{"formula": "orthorhombic IrGe(011)/fcc Cu(111) junction, lattice match 3", "xc": "r2SCAN+rVV10", "interfacial work of separation [J m⁻²]": 2.73, "minimum atom–atom distance between film and substrate [Å]": 2.27, "contact potential across the interface [eV]": -0.180}
{"formula": "Fm-3m RbBr(100) on P3221 CaIr2P2(10-10)", "xc": "r2SCAN+rVV10", "interfacial work of separation [J m⁻²]": 0.703, "minimum atom–atom distance between film and substrate [Å]": 2.57, "dipole potential step across the interface [eV]": -1.11}
{"formula": "hexagonal BaNiO3(10-10)/tetragonal Ba2ZrO4(110) interface, lattice match 2", "xc": "r2SCAN+rVV10 with HSE06 band edges", "valence band step from the substrate to the film [eV]": -0.165, "conduction band step from the substrate to the film [eV]": -1.58}
{"formula": "Ni(001) in contact with HfSiO4(100)", "xc": "r2SCAN+rVV10", "interface distance d_int [Å]": 1.65}
{"formula": "rhombohedral AlF3(11-20)/β-TeO3(11-20) interface, lattice match 2", "xc": "r2SCAN+rVV10 with HSE06 band edges", "valence band step from the substrate to the film [eV]": -1.88, "conduction band step from the substrate to the film [eV]": 5.72}
{"formula": "Fm-3m HfN(100) on P63/mmc Ru(0001)", "xc": "r2SCAN+rVV10", "interfacial work of separation [J m⁻²]": 3.37, "minimum atom–atom distance between film and substrate [Å]": 2.32, "contact potential across the interface [eV]": -2.91}
{"formula": "cubic Ge(110)/cubic Si(100) interface, lattice match 4", "xc": "r2SCAN+rVV10 with HSE06 band edges", "valence band step from the substrate to the film [eV]": 0.584, "conduction band step from the substrate to the film [eV]": 0.139, "experiment": "the interface of Si with Ge: valence band offset 0.2 eV (Ge's edge is the higher, (111) face, thin Ge overlayer on (111) Si, varies with sample preparation, probably not pseudomorphic, photoemission spectroscopy), conduction band offset 0.23 eV (in size, 298 K, n-Ge on p-Si heterojunction, capacitance-voltage)"}
{"formula": "vertical MoSeTe/PtSTe heterostructure of monolayers", "xc": "r2SCAN+rVV10 with HSE06 band edges", "remark": "this method failed a lab check: barrier for holes", "valence band step from the top layer to the bottom layer [eV]": 0.0907}
{"formula": "In(101) on CaF2(110) (fluorite structure)", "xc": "r2SCAN+rVV10 with HSE06 band edges", "Schottky barrier Φ_n [eV]": 3.72}
{"formula": "tetragonal CuAl2(110)/InSe(0001) [P-6m2]", "xc": "r2SCAN+rVV10 with HSE06 band edges", "remark": "this method failed a lab check: a barrier's change between two metals on one substrate", "Schottky barrier Φ_n [eV]": -0.229, "Schottky barrier Φ_p [eV]": 1.33}
{"formula": "hexagonal Cr2AlC(0001)/L12 ThRh3(111) junction", "xc": "r2SCAN+rVV10", "interfacial work of separation [J m⁻²]": 4.75, "minimum atom–atom distance between film and substrate [Å]": 2.53, "contact potential across the interface [eV]": 0.593}
{"formula": "Al(111) in contact with Mg-terminated KMgF3(001)", "xc": "r2SCAN+rVV10 with HSE06 band edges", "Schottky barrier Φ_n [eV]": 3.64}
{"formula": "tetragonal XeF2(101)/tetragonal Ba2OTe(001) interface", "xc": "r2SCAN+rVV10 with HSE06 band edges", "valence band step from the substrate to the film [eV]": -2.15, "conduction band step from the substrate to the film [eV]": -0.686}
{"formula": "body-centered tetragonal In(101)/tetragonal Zr2Ni(110) junction, lattice match 4", "xc": "r2SCAN+rVV10", "interfacial work of separation [J m⁻²]": 2.89, "minimum atom–atom distance between film and substrate [Å]": 2.63, "contact potential across the interface [eV]": 0.342}
{"formula": "A15 Nb3Te(100)/orthorhombic Sr2Sn(100)", "xc": "r2SCAN+rVV10 with HSE06 band edges", "remark": "this method failed a lab check: a barrier's change between two metals on one substrate", "Schottky barrier Φ_n [eV]": 0.357, "Schottky barrier Φ_p [eV]": 0.171}
{"formula": "fcc Au(111)/hexagonal V2AlC(0001) junction", "xc": "r2SCAN+rVV10", "interfacial work of separation [J m⁻²]": 4.44, "minimum atom–atom distance between film and substrate [Å]": 2.75, "contact potential across the interface [eV]": 0.386}
{"formula": "rhombohedral KLaTe2(10-14)/cubic GaAs(110) junction", "xc": "r2SCAN+rVV10", "interfacial work of separation [J m⁻²]": 0.344, "minimum atom–atom distance between film and substrate [Å]": 2.64, "dipole potential step across the interface [eV]": -0.865}
{"formula": "cubic ScS(100)/monoclinic BiVO4(010) junction", "xc": "r2SCAN+rVV10", "minimum atom–atom distance between film and substrate [Å]": 2.05, "dipole potential step across the interface [eV]": -2.16}
{"formula": "hexagonal ZnO(11-20)/orthorhombic CaTiO3(010) junction", "xc": "r2SCAN+rVV10", "interfacial work of separation [J m⁻²]": 2.27, "minimum atom–atom distance between film and substrate [Å]": 1.94, "dipole potential step across the interface [eV]": -0.0314}
{"formula": "monoclinic ZrSe3(001)/tetragonal BaTiO3(100) interface", "xc": "r2SCAN+rVV10 with HSE06 band edges", "valence band step from the substrate to the film [eV]": 1.24, "conduction band step from the substrate to the film [eV]": -1.09}
{"formula": "P3121 AlPO4(0001) on Fd-3m Si(111)", "xc": "r2SCAN+rVV10", "minimum atom–atom distance between film and substrate [Å]": 1.75}
{"formula": "trigonal V6C5(0001)/cubic CsH(111)", "xc": "r2SCAN+rVV10 with HSE06 band edges", "remark": "this method failed a lab check: a barrier's change between two metals on one substrate", "Schottky barrier Φ_n [eV]": 2.86, "Schottky barrier Φ_p [eV]": 0.364}
{"formula": "rhombohedral Sb2Te3(0001)/cubic AlP(110) interface", "xc": "r2SCAN+rVV10 with HSE06 band edges", "valence band step from the substrate to the film [eV]": 0.766, "conduction band step from the substrate to the film [eV]": -1.29}
{"formula": "monoclinic NbAs2(10-1)/monoclinic Ba3As14(011) junction, lattice match 2", "xc": "r2SCAN+rVV10", "minimum atom–atom distance between film and substrate [Å]": 2.51, "dipole potential step across the interface [eV]": 1.10}